Computed values

orthorhombic Sn3GeO8 [Immm] / mBJ / theoretical width of the largest electronic gap close to E_F 2.907 eV / theoretical electronic gap between occupied and empty levels 2.907 eV
monoclinic yttrium scandium indium nitride Y3Sc2InN6 [Pm] / HSEsol / theoretical width of the largest electronic gap close to E_F 1.516 eV / theoretical electronic gap between occupied and empty levels 1.516 eV